Calculated properties

monoclinic KRbSnI6 [Pc, No. 7]; r2SCAN; excess enthalpy over a mechanical mixture of P21/c K2SnI6 and P21/c Rb2SnI6: 1.732 meV per atom